First-principles data

Crystal & Space group & Method & Result \\
\hline
trigonal KSrCu2P2 (potassium strontium copper phosphide) & P-3m1, trigonal & r²SCAN+rVV10 & spectral width of the transparent region above the lowest plasmon frequency 0.04 eV; energy width of the hyperbolic regime 0.64 eV; chroma C* 19; L* 65; CIELAB a* -15; b* 12 \\
ZrTiN & Imma & r2SCAN & ρ 5.83 g/cm3; E_coh per atom 6.47 eV per atom; density of states at the Fermi energy 0.487 per eV per atom \\